Calculated properties

Calculations on C on the Si site adjacent to Na at an interstitial site in α-quartz silica (lowest-energy configuration for each charge state) with HSE06 hybrid DFT (remark: the supercell may bias an open shell's anisotropy; not checked against measurements) yield a rate of change of formation energy with (001) in-plane biaxial tensile strain at charge 0 of -65 meV/%, a dE_f/dε for uniaxial stress ∥ [100] (ε > 0 in tension, q = 0, min. over orientations) of -48 meV/% and a maximum ∂E<sub>form</sub>/∂ε over orientations, uniaxial tension along [100] with lateral relaxation, charge state 0 of -21 meV/%. With r2SCAN meta-GGA, we obtain for a Si antisite on the C site adjacent to vanadium on the Si site in 4H-silicon carbide (4H polytype, +3 charge state, C site with 4 Si neighbors at 1.88–1.90 Å) (remark: such values missed their lab check; the frozen core may make Si's shifts 10 to 20% too large) an initial-state Si 2p core-level binding energy shift relative to the pristine crystal, averaged over 2 atoms at 2.0 Å from the defect center (lower value of 2 inequivalent site types at that distance) of 1.15 eV, an initial-state chemical shift of the silicon 2p binding energy, referenced to the perfect lattice, for the atom with the higher value of 2 distinct kinds lying 2.0 Å from the centre of the defect of 1.34 eV, a ΔE<sub>B</sub>(Si 2p) w.r.t. perfect bulk (initial-state approx., 1 atom, 2.8 Å from defect center) of 1.79 eV, a Si 2p core-electron binding energy shift ΔCEBE referenced to defect-free bulk (initial-state model, mean of 2 atoms at a distance of 3.0 Å from the defect centre) of 1.61 eV and a ΔE<sub>B</sub>(Si 2p) w.r.t. perfect bulk (initial-state approx., 1 atom, 3.1 Å from defect center) of 1.51 eV.